Crystal, System, Functional, Remark, Result
conversion of adsorbed RuCl₄ and adsorbed boron into adsorbed RuCl₃ and adsorbed BCl on Ru(0001), -, harmonic transition-state theory on rev-vdW-DF2, "this method missed its lab check on barriers; the saddle is only one stage's, and another may be higher; DFT didn't follow the whole path", "log10 of the forward rate coefficient in s⁻¹ per surface site at 200 °C, for unit coverages of the reactants 5.9; log10 of the forward rate coefficient in s⁻¹ per surface site at 300 °C, for unit coverages of the reactants 7.1; log10 of the forward rate coefficient in s⁻¹ per surface site at 400 °C, for unit coverages of the reactants 7.9; log10 of the reverse rate constant in s⁻¹ at 300 °C, per site at unit coverages 7.6"
acac* + H₂O* → Hacac* + OH* on Pt(111), "Hacac: acetylacetone (enol), acac: acetylacetonate", harmonic transition-state theory on RPBE//rev-vdW-DF2, -, "log10 of the forward rate coefficient in s⁻¹ per surface site at 200 °C, for unit coverages of the reactants 5.5; log10 of the forward rate coefficient in s⁻¹ per surface site at 300 °C, for unit coverages of the reactants 6.5; log10 of the forward rate coefficient in s⁻¹ per surface site at 400 °C, for unit coverages of the reactants 7.2"
the reaction TiCpCl3* → TiCpCl2* + Cl* on Si-terminated TiSi(210) (axes b < c < a), -, harmonic transition-state theory on optB88-vdW//rev-vdW-DF2, the same calculation in rev-vdW-DF2 missed its lab check on barriers, "log10 of the forward rate coefficient in s⁻¹ at 200 °C 11.5; log10 of the forward rate coefficient in s⁻¹ at 300 °C 11.7; log10 of the forward rate coefficient in s⁻¹ at 400 °C 11.9; log10 of the reverse rate constant in s⁻¹ at 300 °C, per site at unit coverages 7.4; log10 of the probability of reaction per surface impingement from the gas at 300 °C 0.0"
Langmuir–Hinshelwood step MoO₂Br₂* + SiH₃* → MoO₂Br* + SiH₃Br* on Mo(110), -, harmonic transition-state theory on optB88-vdW//rev-vdW-DF2, "the same calculation in rev-vdW-DF2 missed its lab check on barriers; a much lower path may exist; only an estimate, as no saddle converged; further bonds break past the saddle", "log10 of the forward rate coefficient in s⁻¹ per surface site at 200 °C, for unit coverages of the reactants -33.9; log10 of the forward rate coefficient in s⁻¹ per surface site at 300 °C, for unit coverages of the reactants -25.4; log10 of the forward rate coefficient in s⁻¹ per surface site at 400 °C, for unit coverages of the reactants -19.4; log10 of the reverse rate constant in s⁻¹ at 300 °C, per site at unit coverages -16.9"
reaction Rh(acac)(CO)2* + O* → Rh(CH3C(O)CHC(CH2)O)(CO)2* + OH* on Rh(111) precovered with 5.1 O per nm², "1.57 nm² cell, acac: acetylacetonate", harmonic transition-state theory on r2SCAN+rVV10//rev-vdW-DF2, "the same calculation in rev-vdW-DF2 missed its lab check on clean surfaces' barriers; the slab's lower magnetic state isn't used; may be too fast, as any rise to the separated fragments isn't counted", "log10 of the forward rate coefficient in s⁻¹ per surface site at 200 °C, for unit coverages of the reactants 3.2; log10 of the forward rate coefficient in s⁻¹ per surface site at 300 °C, for unit coverages of the reactants 4.8; log10 of the forward rate coefficient in s⁻¹ per surface site at 400 °C, for unit coverages of the reactants 5.9"
dissociation of adsorbed HF into adsorbed F and H on Ni/Si-terminated NiSi(111), -, harmonic transition-state theory on rev-vdW-DF2, this method missed its lab check on barriers, "log10 of the forward rate coefficient in s⁻¹ at 200 °C 10.1; log10 of the forward rate coefficient in s⁻¹ at 300 °C 10.2; log10 of the forward rate coefficient in s⁻¹ at 400 °C 10.4; log10 of the reverse rate constant in s⁻¹ at 300 °C, per site at unit coverages -7.2; log10 of the probability of reaction per surface impingement from the gas at 300 °C -1.7"
"cleavage of hydrogen from surface-bound SiH₃, with SiH₂ and H both staying adsorbed, on tetragonal WSi₂(112) terminated by silicon", -, harmonic transition-state theory on r2SCAN+rVV10//rev-vdW-DF2, "the same calculation in rev-vdW-DF2 missed its lab check on barriers; no saddle, as the path falls straight to the products", "log10 of the forward rate coefficient in s⁻¹ at 200 °C 9.8; log10 of the forward rate coefficient in s⁻¹ at 300 °C 10.0; log10 of the forward rate coefficient in s⁻¹ at 400 °C 10.2; log10 of the reverse rate constant in s⁻¹ at 300 °C, per site at unit coverages 6.0"
the reaction CH3CCHC(CH2)O* → CH3CCHCCH2* + O* on Al/Co-terminated CoAl(110), -, harmonic transition-state theory on optB88-vdW//rev-vdW-DF2, the same calculation in rev-vdW-DF2 missed its lab check on barriers, "log10 of the forward rate coefficient in s⁻¹ at 200 °C 8.6; log10 of the forward rate coefficient in s⁻¹ at 300 °C 9.4; log10 of the forward rate coefficient in s⁻¹ at 400 °C 10.0; log10 of the reverse rate constant in s⁻¹ at 300 °C, per site at unit coverages 2.2"
C₂H₆_ad → 2 CH₃_ad on Ir(211), -, harmonic transition-state theory on r2SCAN+rVV10//rev-vdW-DF2, the same calculation in rev-vdW-DF2 missed its lab check on barriers, "log10 of the forward rate coefficient in s⁻¹ at 200 °C -2.6; log10 of the forward rate coefficient in s⁻¹ at 300 °C 0.0; log10 of the forward rate coefficient in s⁻¹ at 400 °C 1.9; log10 of the reverse rate constant in s⁻¹ at 300 °C, per site at unit coverages -8.9; log10 of the probability of reaction per surface impingement from the gas at 300 °C -9.7"
the reaction SiHI* → SiI* + H* on Si-terminated hexagonal MoSi2(10-11), -, harmonic transition-state theory on optB88-vdW//rev-vdW-DF2, the same calculation in rev-vdW-DF2 missed its lab check on barriers; the surface itself rearranges; no saddle was found on the path, log10 of the forward rate coefficient in s⁻¹ at 200 °C 11.0; log10 of the forward rate coefficient in s⁻¹ at 300 °C 11.4; log10 of the forward rate coefficient in s⁻¹ at 400 °C 11.8
the reaction TiHI3* + H* → TiI3* + H2* on Al-terminated Al3Ti(110), -, harmonic transition-state theory on optB88-vdW//rev-vdW-DF2, "the same calculation in rev-vdW-DF2 missed its lab check on barriers; the saddle is only one stage's, and another may be higher; DFT didn't follow the whole path", "log10 of the forward rate coefficient in s⁻¹ per surface site at 200 °C, for unit coverages of the reactants 4.8; log10 of the forward rate coefficient in s⁻¹ per surface site at 300 °C, for unit coverages of the reactants 6.6; log10 of the forward rate coefficient in s⁻¹ per surface site at 400 °C, for unit coverages of the reactants 7.8; log10 of the reverse rate constant in s⁻¹ at 300 °C, per site at unit coverages 6.8"
reaction Al(CH3)3* → Al(CH3)2* + CH3* on Al-terminated RuAl(100) precovered with 6.5 CH3 per nm², periodic surface cell of 1.07 square nanometres, harmonic transition-state theory on RPBE//rev-vdW-DF2, "the layer rearranges into a higher form than its reference, and a lower one may exist; only an estimate, as no saddle converged; may be too fast, as any rise to the separated fragments isn't counted; the reactant is unbound in this method, so this means little", log10 of the forward rate coefficient in s⁻¹ at 200 °C -12.5; log10 of the forward rate coefficient in s⁻¹ at 300 °C -8.6; log10 of the forward rate coefficient in s⁻¹ at 400 °C -5.8
Hf(NH₂)Cl₄* dissociation into HfCl₄* and NH₂* on the Hf/N-terminated HfN(100) surface, -, harmonic transition-state theory on rev-vdW-DF2, this method missed its lab check on barriers; the program warned about an electronic state, "log10 of the forward rate coefficient in s⁻¹ at 200 °C 1.3; log10 of the forward rate coefficient in s⁻¹ at 300 °C 3.3; log10 of the forward rate coefficient in s⁻¹ at 400 °C 4.7; log10 of the reverse rate constant in s⁻¹ at 300 °C, per site at unit coverages 5.5"
H abstraction from adsorbed cyclo[CCH₂CHCHCHCHCHCH] giving adsorbed cyclo[CCHCHCHCHCHCHCH] and adsorbed H on Al-terminated θ-CuAl₂(001), -, harmonic transition-state theory on r2SCAN+rVV10//rev-vdW-DF2, the same calculation in rev-vdW-DF2 missed its lab check on barriers, "log10 of the forward rate coefficient in s⁻¹ at 200 °C 2.8; log10 of the forward rate coefficient in s⁻¹ at 300 °C 4.7; log10 of the forward rate coefficient in s⁻¹ at 400 °C 6.1; log10 of the reverse rate constant in s⁻¹ at 300 °C, per site at unit coverages 6.2"
*CH₃ → *CH₂ + *H on the N/Ti-terminated TiN(100) facet, -, harmonic transition-state theory on RPBE//rev-vdW-DF2, a much lower path may exist, "log10 of the forward rate coefficient in s⁻¹ at 200 °C -12.8; log10 of the forward rate coefficient in s⁻¹ at 300 °C -8.5; log10 of the forward rate coefficient in s⁻¹ at 400 °C -5.5; log10 of the reverse rate constant in s⁻¹ at 300 °C, per site at unit coverages 7.5"
AlCl* dissociation to Al* and Cl* on the Cu(111) surface, -, harmonic transition-state theory on rev-vdW-DF2, this method missed its lab check on barriers, "log10 of the forward rate coefficient in s⁻¹ at 200 °C 2.7; log10 of the forward rate coefficient in s⁻¹ at 300 °C 4.4; log10 of the forward rate coefficient in s⁻¹ at 400 °C 5.7; log10 of the reverse rate constant in s⁻¹ at 300 °C, per site at unit coverages 12.3; log10 of the probability of reaction per surface impingement from the gas at 300 °C 0.0"
dissociation of TiF₄* into TiF₃* and F* on the Si-terminated C54 TiSi₂(111) surface precovered with 17.6 Ti atoms/nm², periodic surface cell of 1.36 square nanometres, harmonic transition-state theory on rev-vdW-DF2, "this method missed its lab check on clean surfaces' barriers; the program warned about an electronic state; the saddle has no imaginary mode on a rigid slab; may be too fast, as any rise to the separated fragments isn't counted", log10 of the forward rate coefficient in s⁻¹ at 200 °C 11.5; log10 of the forward rate coefficient in s⁻¹ at 300 °C 11.7; log10 of the forward rate coefficient in s⁻¹ at 400 °C 11.9
the reaction MoH2Cp2* → MoHCp2* + H* on Mo/N-terminated β-Mo2N(001), -, harmonic transition-state theory on RPBE//rev-vdW-DF2, it probably has a faster way to split, "log10 of the forward rate coefficient in s⁻¹ at 200 °C 8.3; log10 of the forward rate coefficient in s⁻¹ at 300 °C 9.2; log10 of the forward rate coefficient in s⁻¹ at 400 °C 9.8; log10 of the reverse rate constant in s⁻¹ at 300 °C, per site at unit coverages 10.9; log10 of the probability of reaction per surface impingement from the gas at 300 °C 0.0"
"loss of one H atom from adsorbed CH₃CHCH to the surface, forming CH₃CCH* and H*, on Si-terminated TaSi₂(101̄2)", -, harmonic transition-state theory on rev-vdW-DF2, this method missed its lab check on barriers, "log10 of the forward rate coefficient in s⁻¹ at 200 °C 6.7; log10 of the forward rate coefficient in s⁻¹ at 300 °C 7.6; log10 of the forward rate coefficient in s⁻¹ at 400 °C 8.3; log10 of the reverse rate constant in s⁻¹ at 300 °C, per site at unit coverages 6.7"
dissociation of adsorbed SiH₂SiH₂ into 2 adsorbed SiH₂ on Si-terminated IrSi(011) (lattice parameters b < a < c), -, harmonic transition-state theory on RPBE//rev-vdW-DF2, an adsorbate has partly split; a pose with a barely broken bond is lower, log10 of the forward rate coefficient in s⁻¹ at 200 °C 7.3; log10 of the forward rate coefficient in s⁻¹ at 300 °C 8.3; log10 of the forward rate coefficient in s⁻¹ at 400 °C 8.9
the reaction Al(N(CH3)2)F2* → Al(N(CH3)2)F* + F* on Al/Rh-terminated RhAl(110), -, harmonic transition-state theory on RPBE//rev-vdW-DF2, -, "log10 of the forward rate coefficient in s⁻¹ at 200 °C 5.9; log10 of the forward rate coefficient in s⁻¹ at 300 °C 7.2; log10 of the forward rate coefficient in s⁻¹ at 400 °C 8.1; log10 of the reverse rate constant in s⁻¹ at 300 °C, per site at unit coverages 10.2; log10 of the probability of reaction per surface impingement from the gas at 300 °C -0.8"
NH₃* + O* → NH₂* + OH* on Al₃Sc(111) (Al/Sc termination), -, harmonic transition-state theory on r2SCAN+rVV10//rev-vdW-DF2, the same calculation in rev-vdW-DF2 missed its lab check on barriers, "log10 of the forward rate coefficient in s⁻¹ per surface site at 200 °C, for unit coverages of the reactants 0.1; log10 of the forward rate coefficient in s⁻¹ per surface site at 300 °C, for unit coverages of the reactants 2.2; log10 of the forward rate coefficient in s⁻¹ per surface site at 400 °C, for unit coverages of the reactants 3.6; log10 of the reverse rate constant in s⁻¹ at 300 °C, per site at unit coverages 8.5"
reaction MoH2Cp2* → MoH2(cyclo[CCHCHCHCH])(Cp)* + H* on Si-terminated Mo3Si(110), -, harmonic transition-state theory on RPBE//rev-vdW-DF2, "the reactant is unbound in this method, so this means little", log10 of the forward rate coefficient in s⁻¹ at 200 °C 11.1; log10 of the forward rate coefficient in s⁻¹ at 300 °C 11.5; log10 of the forward rate coefficient in s⁻¹ at 400 °C 11.8
elementary step HCO* → CH* + O* on the Ni-terminated (100) surface of δ-Ni₂Si (axes b < a < c), -, harmonic transition-state theory on RPBE//rev-vdW-DF2, -, "log10 of the forward rate coefficient in s⁻¹ at 200 °C 0.3; log10 of the forward rate coefficient in s⁻¹ at 300 °C 2.5; log10 of the forward rate coefficient in s⁻¹ at 400 °C 4.0; log10 of the reverse rate constant in s⁻¹ at 300 °C, per site at unit coverages 3.2"